non-defective Si–O bond near the monoclinic HfO2(001)/amorphous SiO2 interface, 0.6 Å into the amorphous SiO2 from interface 2, total charge 0, reaction: Si-O + H2 → Si-H + H-O / HISS (remark: one path at one site in one model; the bonds that change differ from those named; not checked against measurements) / energy change from the isolated neutral site and gaseous H2 to the initial state: 0.00 eV / ETS − E(site⁰) − E(H2, gas): 3.15 eV / EFS relative to neutral site + H2(g): 2.12 eV
cation–anion codoped Pca2₁ Hf0.5Zr0.5O2 (Gd on 12.5% of cation sites, F on 6.25% of anion sites), σ = 0, Hf14Zr14Gd4O60F4 SQS (one configuration), homogeneous P reversal through Pbcm, O anions traversing the metal planes / LDA (remark: the same calculation in r2SCAN+rVV10 missed its lab check; real films switch at far lower fields) / Ec,int from the path's maximum slope, forward direction: 16.7 MV/cm / ideal coercive field from the steepest point of the switching energy profile, backward: 15.6 MV/cm
wurtzite aluminum nitride in P6_3mc, Fe-on-Al substitution, charge -1, spin 2, about Cs symmetry, nucleus: Al with 4 N at 1.86 to 1.90 Å, 3.05 Å from the atom with the most spin / r2SCAN on HSE06 geometries (remark: the isotropic part lacks core polarization) / ²⁷Al isotropic hyperfine coupling constant: 3.35 MHz / ²⁷Al dipolar hyperfine coupling b (A∥ = a_iso + 2b): 0.69 MHz
Al(CH2CHCH2)(CH3)2 on Al-terminated NiAl(100) / r2SCAN+rVV10//rev-vdW-DF2 (remark: the same calculation in rev-vdW-DF2 missed its lab check) / ΔE_ads (negative for stable adsorption): -2.80 eV / formation energy w.r.t. Al(s) + CH4(g) + H2(g): 2.24 eV